antiperovskite Co<sub>3</sub>SnC (Pm-3m), magnetic ordering: ferromagnetic
functional: PBEsol
density of states within about 0.2 eV of the Fermi energy: 0.822 states/eV per atom
spin polarization ratio near the Fermi energy: -7.68 %
largest atomic spin magnetic moment: 0.518 Bohr magnetons